Simulation summary

[r2SCAN] IrGaInO6 (P-31c, #163): 4p orbital population per Ga atom (occupied states) = 0.7, centre of gravity of the occupied Ga 4p states with respect to the top of the valence band = -4.47 eV, 5d orbital population per Ir atom (occupied states) = 6.0, centre of gravity of the occupied Ir 5d states with respect to the top of the valence band = -4.84 eV, 2p orbital population per O atom (occupied states) = 4.8, centre of gravity of the occupied O 2p states with respect to the top of the valence band = -3.24 eV
[r2SCAN] TaNbW4Mo2 (P-4m2): bare intraband plasma frequency ħω_p = 6.84 eV, lowest-energy plasmon = 10.66 eV, localised surface plasmon Q factor (−ε_1/ε_2) for 633 nm light = 0.18, solar energy absorption of an opaque layer = 36 %, visible light transmittance of a 10 nm film = 20 %, width of the hyperbolic frequency range = 0.00 eV